Task: estimate the SCAN result for trigonal InGaAl2O6 (P-3m1).
Answer: V/N 10.1 Å³/atom

Q: What does r²SCAN give for 1T-PdTe$_{2}$ (at 4 GPa)?
A: The lattice parameter a is 4.018 angstrom, the unit cell dimension c is 5.048 angstrom, the density is 8.506 g/cc, the average nearest-neighbor distance is 2.697 angstrom, the minimum distance from Te to its nearest neighbors is 2.697 angstrom and the d$_{max}$ from Te to its first coordination shell is 2.697 angstrom.
In experiments on PdTe2 (Cd(OH)2 (C6) type, P-3m1) at ambient pressure, the density is 8.3 g/cm³ (single crystal, X-ray density). In experiments on PdTe2 (CdI2 type (C6), P-3m1) at ambient pressure, a = 4.03, c = 5.12 Å.